## Pd$_{2}$NiTe$_{2}$ (010) (space group Ibam), thickness t = 5.6 Å
DFT-PBEsol results
work function: 4.5 eV

## Mn$_{2}$AsSb (space group P-6m2), Bi at the Sb position, Bi doping level: 11.1%
DFT-r2SCAN results
density of states within about 0.4 eV of the Fermi level: 0.463 states/eV per atom
spin polarisation near the Fermi level: 1.66 %
net spin moment of the cell: 58.2 μB
largest spin moment on one atom: 3.407 μB

## TiNi$_{3}$Zn$_{2}$ (space group P4/mmm)
DFT (LDA) results
density of states within about 0.2 eV of the Fermi level: 0.686 states/eV per atom

## HfZrVS$_{6}$ (space group R3), 2D form, 1-layer
r2SCAN+D3(BJ) results
work function: 6.3 eV

## MoSi$_{7}$C$_{8}$ (space group P3m1), B at the C position (site 2 of 8), B doping level: 12.5%
DFT (LDA) results
density of states within about 0.4 eV of the Fermi level: 0.161 states/eV per atom

## CaPd2Sb (space group Pnma), Ba substituting for Ca, 1 in 8
rVV10 results
remark: doubtful: it includes the strain energy of another functional's geometry
substitution energy: 0.1 eV

## Ta5Sn (space group Cmmm), (010) surface, 13.7 Å film
DFT-HSE06 results
remark: doubtful: it includes the strain energy of another functional's geometry
surface energy: 3.2 J/m²

## HfRhGe (space group P31m), Zn substituting for Ge (next to 3 Hf and 6 Rh), 1 in 9
DFT-r2SCAN results
density of states within about 0.4 eV of the Fermi level: 0.531 states/eV per atom

## Au$_{9}$AgIn$_{2}$ (space group P4/mmm), Co at the Au position (site 2 of 4), substitution level 1/18
DFT-r2SCAN results
substitution energy: 0.6 eV

## Fe2CuAl3, (110) film, about 8 Å thick, with Ag for the outermost Cu
DFT-PBEsol results
work function: 4.8 eV

## D03 Ta3W (space group Fm-3m), (110) surface, 6.9 Å film
DFT-r2SCAN results
work function: 4.9 eV

## V$_{5}$Se$_{4}$ (101) (space group I4/m), thickness t = 6.2 Å
r2SCAN+SOC results
remark: doubtful: it includes the strain energy of another functional's geometry
surface energy: 1.3 J/m²